DFT results

YZrPt6 (space group P4/mmm) / MACE-MPA-0 (machine-learned potential) (remark: without LO-TO splitting) / highest zone-center phonon: 205 cm⁻¹
silicon dioxide (SiO2) (space group Cc) / HSE06+BSE / binding energy of the lowest direct exciton: 1.434 eV / refractive index at 589 nm with excitons: 1.552; vs experimental value: refractive index = 1.47 (tridymite, at 589 nm, average over directions); SiO2 (α-quartz, P3121): exciton binding energy = 0.6 eV (single crystal, approximate, absorption edge minus first exciton peak)
InGaP2 (space group P3m1), +1.5% biaxial strain in the (0001) plane / DFT (PBEsol) / hole mass (harmonic mean over directions): 0.167 m_e / energy relative to the unstrained cell: 4.830 meV/atom / mean in-plane stress, positive in tension: 2.248 GPa
FeNi2Ga (space group P4/mmm) / HSE06 hybrid DFT / magnetic moment: 0.99 μB per atom; vs experimental value: FeNi2Ga (orthorhombic martensite): saturation moment per atom = 0.792 μB (5 K)
tin ditelluride (SnTe2) (space group R-3m) / HSE06 hybrid DFT (remark: doubtful: it includes the strain energy of another functional's geometry) / energy relative to the pyrite structure: 13.43 meV/atom
Y2PdZnO6 (space group R-3) / LAK (remark: doubtful: it includes the strain energy of another functional's geometry) / formation energy: -2.44 eV per atom
InSeF (space group C2/m) / SevenNet-0+D3(BJ) (machine-learned potential) / shear modulus (Hill average): 17.70 GPa / Young's modulus (Hill average): 46.46 GPa / Poisson's ratio (Hill average): 0.313
Ti3PtS8 (titanium platinum sulfide) (space group R-3m) / evGW@r²SCAN / theoretical band gap: 1.14 eV